Relaxed structures from a DFT study of Si on La's site next to a vacancy of O in La2O3 (P-3m1); on the O site with 4 La at a mean 2.39 Å

They can include metastable forms, forms that only their symmetry keeps from distorting, and reference structures, such as a clean host or a free molecule. Many lattices were held, and may come from another functional. Learned potentials proposed many of the starting structures, and made any amorphous part.

A supercell with the defect (47 La, 71 O and 1 Si atoms, net moment 1 μB), relaxed in HSE06:
119
Lattice="0 13.6321 0 11.8057 -6.816 0 0 -6.816 -12.254" pbc="T T T"
O 4.297 -7.006 -12.197
O 7.87 -6.82 -12.241
O 11.801 -6.816 -12.248
O 9.837 -3.408 -12.235
O 1.978 -2.976 -12.221
O 11.464 -0.176 -12.16
O 7.879 -0.006 -12.225
O 5.905 3.41 -12.231
La 11.796 -11.379 -10.771
La 3.944 -4.537 -10.782
La 1.968 -1.104 -10.76
La 5.884 -1.134 -10.751
La 1.957 5.71 -10.794
La 5.93 -7.953 -10.736
La 9.871 -7.936 -10.744
La 7.847 -4.575 -10.731
La 11.757 -4.513 -10.749
La 9.81 -1.147 -10.736
La 7.879 2.23 -10.724
La 3.993 2.316 -10.747
O 1.97 -5.658 -10.157
O 1.981 1.26 -10.155
O 7.958 -9.14 -10.106
O 11.783 -9.108 -10.069
O 9.826 -5.682 -10.087
O 3.952 -2.269 -10.066
O 7.799 -2.324 -10.092
O 5.911 1.131 -10.081
O 0.026 4.535 -10.067
O 3.909 4.554 -10.061
O 5.898 -5.663 -10.027
O 9.832 1.161 -10.026
O 9.841 -7.942 -8.3
O 0.01 -4.559 -8.293
O 7.865 -4.554 -8.267
O 3.922 -4.542 -8.311
O 11.785 -4.55 -8.319
O 1.954 -1.089 -8.301
O 5.915 -1.135 -8.309
O 9.81 -1.15 -8.266
O 3.972 2.294 -8.309
O 7.864 2.267 -8.264
O 1.961 5.73 -8.337
O 5.937 -7.97 -8.246
La 9.829 -5.681 -7.651
La 0.003 -2.284 -7.682
La 3.931 -2.259 -7.679
La 7.854 -2.282 -7.65
La 1.988 1.19 -7.714
La 7.906 4.533 -7.651
La 0.017 4.555 -7.677
La 3.905 4.583 -7.676
La 1.98 7.967 -7.668
La 5.876 -5.678 -7.631
La 5.907 1.109 -7.645
La 9.843 1.127 -7.626
O 3.944 -0.012 -6.184
O 1.93 3.442 -6.229
O 7.936 -6.811 -6.063
O 9.887 -3.462 -6.098
O 5.853 -3.391 -6.101
O 1.965 -3.329 -6.136
O 0.013 0.038 -6.109
O 7.845 -0.013 -6.097
O 11.802 -0.035 -6.093
O 9.872 3.436 -6.111
O 3.909 6.832 -6.147
O 5.868 3.361 -6.043
La 1.96 -1.123 -4.758
La 11.789 -4.542 -4.741
La 4.056 2.341 -4.714
La 9.831 -7.949 -4.614
La 7.901 -4.584 -4.578
La 3.942 -4.495 -4.582
La 5.911 -1.173 -4.621
La 9.866 -1.153 -4.581
La 7.833 2.243 -4.562
La 11.79 2.318 -4.582
La 1.932 5.723 -4.626
La 5.882 5.656 -4.569
O 2.035 1.192 -4.083
O 7.907 -2.306 -3.963
O 5.856 1.063 -3.953
O 7.867 4.531 -3.965
O 3.849 4.556 -3.978
O 1.965 8.015 -3.966
O 5.894 7.954 -3.952
O 9.907 -5.652 -3.912
O 0.063 -2.222 -3.931
O 3.844 -2.204 -3.915
O 9.847 1.13 -3.946
O 0.011 4.454 -3.913
Si 1.984 1.16 -2.348
O 5.956 -1.182 -2.227
O 1.875 -0.539 -2.188
O 0.46 1.916 -2.183
O 9.781 5.647 -2.221
O 5.867 5.703 -2.155
O 1.955 5.763 -2.232
O 3.941 9.157 -2.152
O 7.906 -4.571 -2.148
O 9.882 -1.166 -2.147
O 7.873 2.213 -2.147
O 0.001 9.141 -2.148
La 7.819 4.503 -1.556
La 9.925 -5.738 -1.497
La 7.897 -2.291 -1.54
La 3.92 -2.132 -1.505
La 5.86 1.104 -1.522
La 9.863 1.12 -1.511
La 0.11 4.477 -1.5
La 3.884 4.533 -1.533
La 11.803 4.658 -1.509
La 1.977 7.999 -1.542
La 5.896 7.974 -1.513
O 1.97 10.518 -0.155
O 10.056 -3.547 -0.122
O 5.735 3.3 -0.037
O 3.956 6.831 -0.021
